At the DFT-PBEsol level, In$_5$NAs$_3$Sb [R3m] (at 1 GPa) shows a minimum optical phonon frequency ω$_{min}$ at the Γ point (imaginary modes negative) of 25.13 cm^-1. According to DFT-r2SCAN, Ti$_2$PtPdGa$_2$ [P-6m2] (at 12 GPa) has a minimum optical phonon frequency ω$_{min}$ at the Γ point (imaginary modes negative) of 80.60 cm^-1. At the PET-OMat-S (machine-learned potential) level, Li$_3$Y$_6$Al$_2$In [Immm] shows a minimum optical phonon frequency ω$_{min}$ at the Γ point (imaginary modes negative) of 60.68 cm^-1. According to DFT-HSE06, LiInTe2 [P-3m1] (+0.75% uniaxial strain along [11-20]) has a minimum optical phonon frequency ω$_{min}$ at the Γ point (imaginary modes negative) of 82.65 cm^-1. At the DFT-PBEsol level, TiCr5 [C2/m] (-2.4% biaxial strain in the (010) plane) shows a minimum optical phonon frequency ω$_{min}$ at the Γ point (imaginary modes negative) of 233.2 cm^-1. At the rev-vdW-DF2 level, ZrTeS4 [C2/m] shows a minimum optical phonon frequency ω$_{min}$ at the Γ point (imaginary modes negative) of 43.36 cm^-1. At the DFT-HSE06 level, Lu2NO [R-3m] shows a minimum optical phonon frequency ω$_{min}$ at the Γ point (imaginary modes negative) of 119.3 cm^-1. At the PET-OMat-S (machine-learned potential) level, BaFe$_2$SbAs [I4mm] shows a minimum optical phonon frequency ω$_{min}$ at the Γ point (imaginary modes negative) of 86.61 cm^-1. At the DFT-PBEsol level, BaPdZn$_2$Sn [Imm2] (at 2 GPa) shows a minimum optical phonon frequency ω$_{min}$ at the Γ point (imaginary modes negative) of -44.58 cm^-1. In the lab, unstrained MgTiO3 (geikielite (hexagonal), R-3) shows a refractive index of 2.19 (mean index). According to DFT-r2SCAN, MgTiO3 [Cmcm] (on the lattice of MgGeO3) has a minimum optical phonon frequency ω$_{min}$ at the Γ point (imaginary modes negative) of -26.19 cm^-1, an average high-frequency dielectric constant of 5.181 and a direction-averaged n(0) of 2.276. At the PET-OMAD-S+D3(BJ) (machine-learned potential) level, ordered Cd$_{0.2}$Zn$_{0.8}$S$_{0.2}$Se$_{0.8}$ [I-4m2] shows a minimum optical phonon frequency ω$_{min}$ at the Γ point (imaginary modes negative) of 37.96 cm^-1. At the PET-OMAD-S (machine-learned potential) level, MgCdZnSe3 [R3m] shows a minimum optical phonon frequency ω$_{min}$ at the Γ point (imaginary modes negative) of 34.10 cm^-1, an average lattice thermal conductivity at 300 K of 4.886 W/(m·K), a phonon thermal conductivity perpendicular to the c-axis at 300 K of 5.516 W/(m·K), a c-axis phonon thermal conductivity κ$_{ph}$ at T = 300 K of 3.627 W/(m·K) and an average κ$_L$ at 300 K (isotopically pure) of 5.026 W/(m·K).